Calculated properties

When a free-standing α-Ga2O3(10-10) thin film (corundum, R-3c, 10 cation layers) (indexed with a = 5.0 Å, b = 5.0 Å, c = 13.4 Å, coverage of 7 H2O per 67 Å² on each surface) is calculated with r2SCAN+rVV10 (remark: not checked against measurements; some molecules are loosely bound and turn easily; sensitive to the arrangement of H), the mean bond length of OH bound to 3 cations (at the face with the higher vacuum level) is 2.08 Å, the mean Bader charge of OH bound to 3 cations (at the face with the higher vacuum level) is -0.67 e, the mean Bader charge of H2O bound to no cations (at the face with the higher vacuum level) is 0.00 e, the mean bond length of H2O bound to 1 cation (at the face with the higher vacuum level) is 1.96 Å and the mean Bader charge of H2O bound to 1 cation (at the face with the higher vacuum level) is 0.03 e.